{"compound": "gas-phase reaction Al(N(CH3)2)2(EtCp) → Al(cyclo[C(CH2CH2)CHCHCHCH])(N(CH3)2) + HN(CH3)2", "method": "rev-vdW-DF2//PBE0-D3(BJ)", "remark": "the same calculation in ωB97M-V missed its lab check on main-group barriers; a bond opens before this saddle, over an unknown barrier", "ΔH‡(298 K), single step [kJ/mol]": 132.9}